Task: estimate the SG4 result for trigonal Pb3Hg5S6Se2 (P3m1).
Answer: density of states N(E) averaged over approximately EF ± 0.4 eV 0.150 states/eV per atom